non-crystalline Al2O3 with 7.2 surface OH groups per square nanometer, tricarbonyl(trimethylenemethane)ruthenium adsorbed on a full inhibitor layer of (dimethylamino)trimethylsilane (bound by SiMe3(NMe2) + H* → SiC3H9* + C2H7N; 2.7 per nm²), less one molecule per cell,, in-plane cell area 1.11 nm² by transition-state theory on rev-vdW-DF2//r²SCAN+rVV10 (remark: not checked against measurements; one patch of a glass that a learned potential made; the slab has a lower form; with estimated vibrations) -> Arrhenius E_des for intact molecular desorption at 250 °C 0.48 eV, log10 of the rate coefficient for molecular desorption in s⁻¹ at 150 °C 11.8, log10 of the rate coefficient for molecular desorption in s⁻¹ at 250 °C 12.9